First-principles data

Mn2 Se1 Te1 [P-6m2] by DFT (PBEsol) (remark: not the ground state) => electronic density of states near the Fermi level (within about 0.2 eV) 0.748 states/eV per atom, average Fermi velocity 3.391 10⁵ m/s, spin polarisation of the electronic states near the Fermi level -8.72 %, largest single-site spin moment (m_max) 3.591 μ_B